Simulation summary

Calculations on an iridium interstitial defect in corundum (aluminum(III) oxide) (charge +1, atom: Ir with 6 O at 2.01 to 2.54 Å and 2 Al at 2.20 to 2.36 Å, part of the defect) with r2SCAN ΔSCF (remark: such values missed their lab check, which had only other elements; the frozen core may make Ir's shifts too large) yield an Ir 4f XPS chemical shift vs. Ir on the Al site (q = 0) of -1.30 eV, an initial-state Ir 4f binding-energy shift with respect to the Ir_Al defect with charge 0 of -1.14 eV and an Ir 4f XPS shift due to final-state effects (referenced to iridium substituting for aluminum in the 0 charge state) of -0.16 eV.

Calculations on an oxygen-for-nitrogen substitution neighboring a boron-for-gallium substitution in gallium mononitride (GaN) (charge +1, Cs symmetry, local vibrational mode: the 8th highest of 10, in a phonon gap) with r2SCAN meta-GGA yield a kinetic energy distribution (KED) fraction for the B atom in the defect of 0.28, a fractional contribution to the kinetic energy of the mode from one nitrogen atom located 1.54 Å from the defect boron of 0.18, a KE(N)/KE(mode) for N at 1.53 Å from defect B (higher ratio of 2 such atoms) of 0.17, a mode kinetic energy fraction on N at 1.53 Å from the defect B atom (lower value of 2 such neighbors) of 0.16 and a vibration angle of the defect's B atom with respect to the c-axis of 45 °.

Calculations on a molybdenum interstitial defect in 2H-tungsten(IV) selenide with DD-RSH-CAM (remark: a lower state may be missing; less sure for a partly filled d or f shell; a charge may not be stable; this method missed its lab check) yield a (2+/3+) triple donor level above the valence band of 0.01 eV, a (2+/3+) triple donor level below the conduction band of 1.50 eV, a (0/+) donor level above the valence band of 1.31 eV, a (0/+) donor level below the conduction band of 0.20 eV, a (-/0) acceptor level above the valence band of 1.48 eV and a (-/0) acceptor level below the conduction band of 0.03 eV.

With RPBE on rescaled rev-vdW-DF2 geometries, we obtain for a substitutional Ir atom in the top layer of Pd(100) (remark: the same calculation in rev-vdW-DF2 missed its lab check on pure metals) a ΔE$_{sub}$ (Ir from Ir(s), Pd to Pd(s)) of 0.92 eV and an energy of segregation from the corresponding site 3.9 Å deep to this site (negative if favorable) of 0.53 eV.

Calculations on the reaction Sr-O + H2 → Sr-H + H-O of one molecule with one Sr-O bond in amorphous SrTiO3 (lowest found in a search over such bonds) with PBE0-D3(BJ) on r2SCAN+rVV10 geometries (remark: the same calculation in r2SCAN+rVV10 missed its lab check on reaction energies; a learned potential made the glass; the search is unsure in glasses with a metal; reducing the cations instead may be far more favourable; the attacked bond doesn't fully break) yield a reaction energy ΔE referenced to the isolated molecule and the bare glass, negative if favorable of -0.14 eV.

Calculations on Ir impurity in Ta$_4$N$_5$ (tantalum nitride) (I4/m) (chemical potentials bounded by the elemental phases or spontaneous vacancy formation, competing compounds not considered) with optB86b-vdW on r2SCAN geometries (remark: not checked against measurements) yield an equilibrium activation energy for diffusion by the interstitial mechanism, relative to its most stable site (Ta-rich limit) of 6.92 eV and an equilibrium activation energy for diffusion by the interstitial mechanism, relative to its most stable site (N-rich limit) of 5.71 eV.

Calculations on tin at a substitutional site neighboring gold at a substitutional site in elemental silicon (Si) (most stable geometry for each charge state) with DD-r2SCAN (remark: the spin is unsure) yield a relaxation volume in charge state -1 with the Fermi level at the valence band maximum of 13.4 Å^3, a relaxation volume at charge -1, Fermi level at the bottom of the conduction band of 16.1 Å^3, a minimum dE_f/dε over defect orientations for biaxial tensile strain in the (001) plane, q = -1, E$_F$ at the VBM of -141 meV/%, a (dE_f/dε_∥)_max over orientations, (001) biaxial strain, tension positive, q = -1, E$_F$ = E$_{VBM}$ of -87 meV/%, a strain derivative of the defect formation energy for uniaxial stress along [110] (tensile strain positive), charge state -1, E$_F$ at the VBM, minimum over defect orientations of -111 meV/% and an upper limit over orientations of the formation energy vs. tensile strain slope, uniaxial stress along [110], charge -1, Fermi energy at the valence band edge of 25 meV/%.

With rev-vdW-DF2, we obtain for the reaction N2H4* → 2 NH2* on Mo(321) precovered with 1.2 PhEt per nm² (1.67 nm² cell, PhEt: ethylbenzene) a N···N distance in the TS, breaking bond of 1.68 angstrom, a ν‡ (magnitude of the imaginary frequency, fixed slab) of 539 cm⁻¹, a Bader charge on the adsorbate in the transition state (net) of -0.14 e and a ZPE correction to the forward barrier of -0.08 eV.